First-principles data

With rev-vdW-DF2//r2SCAN+rVV10, we obtain for the reaction ZrH3* + F* + SiH4(g) → ZrH4* + SiH3F(g) at a top Zr atom (originally bonded to 6 F) on amorphous ZrF$_{4}$ model (in-plane supercell area: 1.39 nm2) (remark: not checked against measurements; one site of one small amorphous model) a ΔE$_{rxn}$ for the ligand-uptake step of 0.92 eV.
Calculations on the reaction Al* + F* + HCOOH(g) → Al(HCOO)* + HF(g) at a top Al atom (originally bonded to 5 F) on α-AlF$_{3}$(11-20) (in-plane supercell area: 1.39 nm2) with RPBE//r2SCAN+rVV10 (remark: not checked against measurements) yield a ΔE$_{rxn}$ for the ligand-uptake step of -0.34 eV.
Calculations on the reaction Hf(acac)2* + F* + Sn(acac)2(g) → Hf(acac)3* + SnF(acac)(g) at a top Hf atom (originally bonded to 6 F; already out on the surface, 6.3 Å from its lattice site) on fluorinated monoclinic HfO2(-111), with 18.3 F per nm² (in a rebuilt form of the surface, 1.31 nm² cell) with rev-vdW-DF2//r2SCAN+rVV10 (remark: not checked against measurements; crowded by its periodic images; the surface has many rebuilt forms, and lower ones may exist; the surface is metastable, as it has a lower form) yield a ΔE$_{rxn}$ for the ligand-uptake step of -0.24 eV.
With rev-vdW-DF2//r2SCAN+rVV10, we obtain for the reaction Co* + Cl* + HI(g) → CoI* + HCl(g) at the added Co atom (originally bonded to 4 Cl) on (10-14) surface of CoCl$_{2}$ with one extra CoCl$_{2}$ unit (in-plane supercell area: 1.49 nm2) (remark: not checked against measurements; its electronic state is in doubt) a ΔE$_{rxn}$ for the ligand-uptake step of -0.41 eV.
With ωB97M-V//r2SCAN+rVV10, we obtain for the reaction Al(dmae)2* + F* + Hdmae(g) → Al(dmae)3* + HF(g) (dmae = 2-dimethylaminoethoxide) at a top Al atom (originally bonded to 3 O and 3 F) on surface-fluorinated α-Al$_{2}$O$_{3}$(0001), 15.3 F nm⁻² (in-plane supercell area: 1.37 nm2) (remark: not checked against measurements; a state may be metastable; crowded by its periodic images) a ΔE$_{rxn}$ for the ligand-uptake step of 0.44 eV.
With rev-vdW-DF2//r2SCAN+rVV10, we obtain for the reaction Y(OCH3)2* + CH3OH(g) → Y(OCH3)3* + H* (on O) at a top Y atom (originally bonded to 5 O) on clean bixbyite Y$_{2}$O$_{3}$(111) (in-plane supercell area: 1.94 nm2) (remark: not checked against measurements) a ΔE$_{rxn}$ for the ligand-uptake step of -1.70 eV.
With r2SCAN+rVV10, we obtain for the reaction Mn* + Cl* + CF3COOH(g) → Mn(CF3COO)* + HCl(g) at a top Mn atom (originally bonded to 5 Cl) on MnCl$_{2}$(10-14) (in-plane supercell area: 1.58 nm2) (remark: not checked against measurements) a ΔE$_{rxn}$ for the ligand-uptake step of 0.07 eV.
Calculations on the reaction HfI* + F* + SiI4(g) → HfI2* + SiFI3(g) at a top Hf atom (originally bonded to 6 F) on amorphous HfOF$_{2}$ model (in-plane supercell area: 1.39 nm2) with r2SCAN+rVV10 (remark: not checked against measurements; a state may be metastable; one site of one small amorphous model) yield a ΔE$_{rxn}$ for the ligand-uptake step of -0.16 eV.
Calculations on the reaction Ga(SCH3)2* + F* + CH3SH(g) → Ga(SCH3)3* + HF(g) at a top Ga atom (originally bonded to 5 F) on GaF3(01-12) at its fivefold site (2.01 nm² cell) with r2SCAN+rVV10 (remark: not checked against measurements; a state may be metastable) yield a ΔE$_{rxn}$ for the ligand-uptake step of 0.84 eV.
Calculations on the reaction Mg* + F* + Htfac(g) → Mg(tfac)* + HF(g) (tfac = trifluoroacetylacetonate) at a top Mg atom (originally bonded to 5 F) on MgF2(110) (1.58 nm² cell) with ωB97M-V//r2SCAN+rVV10 (remark: not checked against measurements) yield a ΔE$_{rxn}$ for the ligand-uptake step of -0.64 eV.